Computed values

crystal, space group, case, functional, remark, QTAIM charge of the Cl atom with the defect in the +5 charge state [e]
rutile TiO2, P42/mnm, interstitial Cl, r²SCAN, the guest may have taken a host atom's site, 2.13